First-principles data

crystal, system, method, energy of mixing from GeP and SiP as such sheets [meV/atom]
Si₂GeP₃, sheet, DFT (PBEsol), 3.751